pristine (100) surface of TiN, reaction Y(MeCp)3 → C18H20Y* + H* (by C-H scission, on the surface's metal atoms; Y(MeCp)3 = tris(methylcyclopentadienyl)yttrium), 1.16 nm² supercell
functional: r2SCAN+rVV10
C–H separation at the saddle point for the bond that breaks: 1.46 Å
lower bound on the imaginary frequency of the transition state: 1149 cm⁻¹
ΔE$_{ZPE}$ of the transition state with respect to the isolated reactants: -0.23 eV

(0001) face of ruthenium with atomic oxygen adsorbed in one of every four hcp hollows (2×2 periodicity), reaction [C2H6N]* + Ru(EtCp)2 → EtCp* + [C2H6N]Ru(EtCp) (Ru(EtCp)2 = bis(ethylcyclopentadienyl)ruthenium) at a full inhibitor layer of (dimethylamino)trimethylsilane (bound by SiMe3(NMe2) → SiC3H9* + C2H6N*; 1.1 per nm²), A = 1.76 nm², P = 10 Pa
functional: transition-state theory on rev-vdW-DF2//r2SCAN+rVV10
remark: not checked against measurements; a lower path may exist; a structure isn't fully relaxed; from a constrained structure, not a true saddle; with estimated vibrations
log10(net TOF / s⁻¹) at 150 °C, without competing reactions: -31.1
log10(net TOF / s⁻¹) at 250 °C, without competing reactions: -24.7
log10(net TOF / s⁻¹) at 350 °C, without competing reactions: -20.6

bare W(110), (cyclopentadienyl)trimethoxohafnium adsorbed on a full inhibitor layer of aniline (bound by aniline → C6H6N* + ½ H2; 2.7 per nm²), 1.48 nm² cell
functional: r2SCAN+rVV10
remark: not checked against measurements
adsorption energy of the intact molecule, negative when bound: -0.92 eV

amorphous SiO2 with 4.1 OH per nm², reaction O-H* + Ru(acac)3 → O-Ru(acac)2* + Hacac (Ru(acac)3 = tris(acetylacetonato)ruthenium) at a full inhibitor layer of acetic acid (bound by AcOH + OH* → C2H3O2* + H2O; 3.4 per nm²), less one molecule per cell,, 1.45 nm² cell, gas at 10 Pa
functional: transition-state theory on r2SCAN+rVV10
remark: not checked against measurements; crowded by its periodic images; from a constrained structure, not a true saddle; one patch of a glass that a learned potential made; the slab has a lower form; the top may be a constrained point on the way into the layer; with estimated vibrations
log10(net TOF / s⁻¹) at 150 °C, without competing reactions: -11.2
log10(net TOF / s⁻¹) at 250 °C, without competing reactions: -10.0
log10(net TOF / s⁻¹) at 350 °C, without competing reactions: -9.2